First-principles data

Within r²SCAN, MoEuSr2O6 (P21/c) is found to have a shear modulus G of 56.8 GPa, a Young's modulus E of 148 GPa, a Poisson ratio of 0.31, a mass density of 6.00 g cm⁻³, a bulk modulus of 128 GPa and a universal anisotropy index A^U of 0.26. TiVInC (P-3m1) was studied in r²SCAN, where its magnetization M equals 0.0 μB/atom. K2Li2PaSe4 (C2/m) was studied in r2SCAN+rVV10, where its Li–Se nearest-neighbor distance equals 2.54 Å, its Pa–Se nearest-neighbor distance equals 2.86 Å and its K–Se nearest-neighbor distance equals 3.36 Å. VCe2Rb2Se6 (C2/m) was studied in HSE06, where its computed band gap equals 0.1 eV.